DFT results

When rhombohedral Cs₂Eu(CO₃)₂ (R3̄m, no. 166) is calculated with DFT-r2SCAN, the magnetic polarization J is 0.43 T.
We ran r2SCAN+rVV10 on triclinic RbPa₂Br₈ (P1̄, no. 2) and found that its magnetic polarization J is 0.090 T.
We ran r2SCAN+rVV10 on triclinic C₂₆H₂₄Cl₂CoN₄O₈ (P1̄, no. 2) and found that its magnetic polarization J is 0.053 T.
We ran DFT-r2SCAN on NbFeRuPt (Pmmm) and found that its magnetic polarization J is 0.54 T and its spin polarization at the Fermi level is -60 %.
When cubic CuMg₃₁O₃₂ (Pm3̄m, no. 221) is calculated with DFT-r2SCAN, the magnetic polarization J is 0.020 T.
We ran r2SCAN+rVV10 on hexagonal Sr₁₀Bi₃Sb₃ (P6̄2m, no. 189) and found that its magnetic polarization J is 0.038 T and its spin polarization at the Fermi level is 21 %.
When hexagonal Zn₂Cr₃O₈ (P6₃mc, no. 186) is calculated with r2SCAN+U, the magnetic polarization J is 0.52 T.
When monoclinic Ba₂Mg₃Ag₂ (C2/m, no. 12) is calculated with DFT-r2SCAN, the magnetic polarization J is 0.019 T and the spin polarization at the Fermi level is 4 %.
When CaLu2 (Fd-3m) is calculated with DFT-r2SCAN, the magnetic polarization J is 0.079 T and the spin polarization at the Fermi level is -21 %.
When tetragonal TiFe₂Ir (P4/mmm, no. 123) is calculated with DFT-r2SCAN, the magnetic polarization J is 1.05 T and the spin polarization at the Fermi level is -83 %.
We ran DFT-r2SCAN on CrRuP (P-62m) and found that its magnetic polarization J is 0.31 T and its spin polarization at the Fermi level is -14 %.
When ScFeP (P-62m) is calculated with DFT-r2SCAN, the magnetic polarization J is 0.13 T and the spin polarization at the Fermi level is -34 %.
When monoclinic Cr₂TiSe₆ (C2/m, no. 12) is calculated with r2SCAN+rVV10, the magnetic polarization J is 0.30 T and the spin polarization at the Fermi level is 47 %.
We ran DFT-r2SCAN on rhombohedral GdYN₂ (R3̄m, no. 166) and found that its magnetic polarization J is 1.36 T.
When MoPd6Sn (P4/mmm) is calculated with DFT-r2SCAN, the magnetic polarization J is 0.16 T and the spin polarization at the Fermi level is 51 %.
When monoclinic CaMn₃O(PO₄)₃ (P2₁/m, no. 11) is calculated with r2SCAN+U, the magnetic polarization J is 0.60 T.